First-principles data

Crystal  Symmetry  Case  Functional  Volume per atom [Å3/atom]
Sr2ZrIrO6  C2/m  at 6 GPa  SevenNet-l3i5 (machine-learned potential)  13.0